HSE06 gives CdSiAsP (I212121) (1 + 1 superlattice) a calculated band gap of 1.89 eV. rev-vdW-DF2 predicts that orthorhombic VRh (Cmmm, orthorhombic) has a calculated band gap of 0.00 eV. r2SCAN+D3(BJ) gives orthorhombic ordered Y₂Al₀.₅Ga₀.₅Sn₂ (Pmmn, orthorhombic) (m/n superlattice, m = 2, n = 2) a calculated band gap of 0.00 eV. PBEsol predicts that trigonal CoNiIr₄Si₄ (P3̄m1, trigonal) (m/n superlattice, m = 1, n = 1) has a calculated band gap of 0.00 eV. r2SCAN+D3(BJ)-ATM predicts that monoclinic AuIn₂Sn₂Sb (P2/m, monoclinic) (m/n superlattice, m = 1, n = 1) has a calculated band gap of 0.00 eV. HSE06 predicts that alpha′-Ag₃In (Pm3̄m, cubic) has a calculated band gap of 0.00 eV. PBEsol gives orthorhombic MoPt₂Co (Cmcm, orthorhombic) a calculated band gap of 0.00 eV. WC predicts that tetragonal MgTaAu₂ (P4/mmm, tetragonal) has a calculated band gap of 0.00 eV. HISS gives AgCu2 (Cmcm) a calculated band gap of 0.00 eV. LDA gives orthorhombic ZrTiTaVN₂ (Pma2, orthorhombic) (m/n superlattice, m = 2, n = 2) a calculated band gap of 0.00 eV. r²SCAN predicts that rhombohedral ordered Ta₁.₅Nb₁.₅Te (R3̄, rhombohedral) (m/n superlattice, m = 2, n = 2) has a calculated band gap of 0.00 eV. LDA predicts that trigonal InSnCu₂ (P3̄m1, trigonal) (m/n superlattice, m = 2, n = 2) has a calculated band gap of 0.00 eV.